crystal & system & theory & remark & Bader charge of C (ground state) [e] & Bader charge of C (with the core hole, counting its charge) [e] & adsorbate's gain of Bader electrons with the core hole (which overstates the charge transfer) \\
\hline
dried a-SiO2 slab with a free OH coverage of 1.4 nm⁻² and strained Si exposed at the surface & C atom (in C4H10O3P; bonded to 2 H and 2 C; C-C 1.52 to 1.53 Å) of reacted BuPO3H2 (split into C4H10O3P (on Si) and H (on O)), at a coverage of 0.69/nm² & r2SCAN on r2SCAN+rVV10 geometries & one small patch, and a learned potential made the glass; the surface is metastable, as it has a lower form; other products may be lower & 0.07 & -1.07 & 0.06 \\